Computed values

1. Mn3V3O8 (P1): r²SCAN (remark: the magnetic order is undecided) site magnetic moment (max.) 4.06 μB, net magnetization 0.00 T
2. Al6Ga8O32Sr12Te (I-4): r²SCAN magnetization M 0.00 μB per atom
3. calcium orthogermanate (Pbca): r²SCAN magnetization M 0.00 μB per atom
4. Be50C19N8 (P-31m): r²SCAN magnetization M 0.00 μB per atom